## a-InGaZnO4 (cooling rate 3 K/ps), Zn atom (neighbours O at 1.95, 2.00, 2.02 and 2.12 Å; nearest metal Zn at 2.80 Å; 1.88 Å from the defect) at an O vacancy (charge +1; the missing O was bonded to 1 In, 1 Ga and 2 Zn; nearest metals Ga at 1.8 Å, Zn at 1.9 Å, In at 2.5 Å, Zn at 2.8 Å and Ga at 3.6 Å)
HSE06 on r2SCAN geometries results
remark: not checked against measurements; a learned potential made the glass; it may ionize in a larger cell; the isotropic part lacks core polarization; this form is never the stable one in HSE06
Fermi contact term a_iso for ⁶⁷Zn: 46.2 MHz
⁶⁷Zn hyperfine principal value (smallest in magnitude): 42.0 MHz
⁶⁷Zn hyperfine principal value (intermediate in magnitude): 45.0 MHz
principal value of A(⁶⁷Zn) with the largest magnitude: 51.5 MHz